Calculated properties

compound & symmetry & theory & remark & mixing energy relative to Sr2SiO4 and Sr2GeO4 in the P21/c structure [meV per atom] \\
\hline
Sr8SiGe3O16 & P1 & AM05 & doubtful: it includes the strain energy of another functional's geometry & 3.512 \\